Simulation summary

| Compound | Symmetry | Case | Functional | Remark | Result |
|---|---|---|---|---|---|
| an extra La atom in amorphous silicon oxycarbide with 9% C and no H | - | charge +1, mean over cells | DFT-r2SCAN | the glass is a bond-switching model; an electronic state is unsure; charge or spin leaves the guest in some cells | Bader charge of La at the migration saddle point 2.18 e; saddle-point net spin moment for migration 0 Bohr magnetons; d_min(La–X), X = any atom, migration saddle point 2.06 Å; transition-state strain energy of the glass matrix for migration 7.54 eV |
| oxygen interstitial (O_i) in a-In-Ga-Zn-O with In:Ga:Zn = 1:4:1 | - | at a site where it rests at charge 0 as a peroxide ion, with O bonded to Ga at 1.84 Å, Zn at 2.04 Å, and O bonded to In at 2.22 Å, Ga at 2.28 Å | DFT-HSE06 | a learned potential made the glass; not checked against measurements, and a related check on crystals missed; a single hole may be bound too weakly; one site in one model; includes a lasting rearrangement of the glass; a lower form of another sort isn't counted | effective correlation energy U_eff -1.13 eV |
| gas-phase dissociative ionization e⁻ + Sn(iPr)(NMe2)2 → Sn(iPr)(NMe2)⁺ + NMe2 + 2 e⁻ | - | - | B2GP-PLYP-D3(BJ)//ωB97X-D3(BJ) | not checked against measurements | 0 K thermochemical limit for the reaction 8.25 eV |
| gas-phase reaction HfCpCl3 + SiH3OH → Hf(OSiH3)CpCl2 + HCl | - | second reactant: a molecular model of a lone silanol, in its smallest model; surface modeled: silica | transition-state theory with Eckart tunneling on PW6B95-D3(BJ)//ωB97X-D3(BJ) | not checked against measurements | log10 k_HPL at 100 °C (k in cm³/molecule/s) -17.2; log10 k_HPL at 200 °C (k in cm³/molecule/s) -16.8; log10 k_HPL at 300 °C (k in cm³/molecule/s) -16.6; log10 k_HPL at 400 °C (k in cm³/molecule/s) -16.4 |
| gas-phase dissociative electron attachment e⁻ + AlMe(NMe2) → AlMe + NMe2⁻ | - | - | ωB97M-V//ωB97X-D3(BJ) | not checked against measurements | 0 K thermochemical limit for the reaction 1.75 eV |
| TiAl | P4/mmm | free-standing 0.85 nm diameter [100] nanowire, indices of the four-atom cell, 14 atoms per repeat, as Al7Ti7 | DFT-r2SCAN | this method missed its lab check on elements' work functions; magnetic here, unlike the bulk, perhaps spuriously | work function 3.67 eV |
| the gas-phase dissociative ionization e⁻ + SiF(NMe2) → Si(NMe2)⁺ + F + 2 e⁻ | - | - | CCSD(T)//ωB97X-D3(BJ) | not checked against measurements | 0 K thermochemical limit for the reaction 12.73 eV |
| P(O)H → PH + O (gas phase) | - | - | r2SCAN-D4//ωB97X-D3(BJ) | not checked against measurements | bond dissociation energy D_0 5.67 eV |
| Si-I | - | B at a substitutional site, charge -1 | DFT-r2SCAN | - | diagonal element of the isotropic on-site force-constant matrix of B 13.0 eV/Å² |
| Mo3Si | Pm-3n | free-standing 0.43 nm thick (110) film, 5 atomic layers, both faces Si-terminated, 300 K, current along [1-10] | RPBE on rescaled r2SCAN geometries | not checked against measurements | ballistic conductance per unit width at E − EF = -0.2 eV 5.81 G₀/nm; ballistic conductance per unit width at E − EF = -0.1 eV 5.02 G₀/nm; ballistic conductance per unit width at E − EF = +0.1 eV 3.36 G₀/nm; ballistic conductance per unit width at E − EF = +0.2 eV 3.94 G₀/nm |
| 2H-stacked MoS₂ (P63/mmc) in which phosphorus substitutes for 1% of the sulfur atoms (impurity density 3.7×10²⁰ cm⁻³) | - | bulk layered crystal, periodic array of neutral dopants, at the undoped r2SCAN+rVV10 lattice | r2SCAN on r2SCAN+rVV10 geometries | the same calculation in HSE06 missed its lab check | spin-orbit-induced change in the Drude effective mass of the dopant-free host with the same number of holes in rigid bands 0.0 % |
| a-SiO₂ with a surface OH coverage of 4.1 per nm² | - | (cyclopentadienyl)tris(dimethylamido)hafnium adsorbed on a full inhibitor layer of trimethoxy(phenyl)silane (bound by SiPh(OMe)3 + H* → SiC8H11O2* + CH4O; 2.1 per nm²), 1.45 nm² cell, gas at 10 Pa | transition-state theory on r2SCAN+rVV10 | not checked against measurements; one patch of a glass that a learned potential made; the slab has a lower form; with estimated vibrations | log10 of the equilibrium site occupancy (fraction of sites) by the intact molecule at 250 °C, neglecting reactions -8.6 |
| pristine (100) surface of TiN | - | reaction Ru(EtCp)(dmpd) → Ru(dmpd)* + EtCp* (Ru(EtCp)(dmpd) = (2,4-dimethylpentadienyl)(ethylcyclopentadienyl)ruthenium) at a full inhibitor layer of ethanol (bound by EtOH → C2H5O* + ½ H2; 6.7 per nm²), less one molecule per cell,, 1.78 nm² cell, gas at 10 Pa | transition-state theory on r2SCAN+rVV10 | not checked against measurements; a surface atom is drawn up, over an unknown barrier; from a constrained structure, not a true saddle; its electronic state is in doubt; with estimated vibrations | kB T² d ln k/dT for the reaction from the adsorbed state at 250 °C 4.09 eV; log₁₀ of the Arrhenius prefactor for the surface reaction starting from the adsorbed state, in s⁻¹, at 250 °C 13.9; log10(k/s⁻¹) from the adsorbed state at 250 °C -25.6; log10 of the probability of reaction per gas-surface collision at 250 °C -38.7 |
| BH₃* → BH₂* + H* on Rh(211) | - | - | harmonic transition-state theory on RPBE//rev-vdW-DF2 | - | log10 of the forward rate coefficient in s⁻¹ at 200 °C 12.5; log10 of the forward rate coefficient in s⁻¹ at 300 °C 12.8; log10 of the forward rate coefficient in s⁻¹ at 400 °C 13.0; log10 of the backward rate constant in site⁻¹ s⁻¹ at 300 °C and unit coverages 8.4; log10 of the reactive sticking coefficient at 300 °C 0.0 |
| CoSi2 | - | A step (close-packed, with a square microfacet) on the (111) surface, fluorite structure, unreconstructed, terrace ending in a whole Si-Co-Si layer, one layer high, from the vicinal (335) surface with terraces 11.9 Å wide, third lowest-energy edge termination in PBEsol at midway chemical potentials, whose least coordinated atom is Co with 4 neighbours, with 1 fewer Si atom per period than the crystal and its terraces would have | LDA on rescaled PBEsol geometries | such dipoles came out smaller than the few measured ones | dipole moment per step-edge period μ_step (positive for a work function decrease) 0.526 D |
| single interstitial Pd atom in a-Ta₄N₅ | - | relaxed from the largest voids, mean over sites | DFT-r2SCAN | a learned potential made the glass | Bader charge of Pd at the saddle point of the lowest-barrier hop -0.21 e; QTAIM atomic volume of Pd at the saddle point of the hop with the smallest migration barrier 17.8 Å³; Pd magnetic moment at the saddle point of the easiest hop 0.0 Bohr magnetons; first-neighbor distance of Pd at the saddle of the hop with the lowest activation energy 2.17 Å |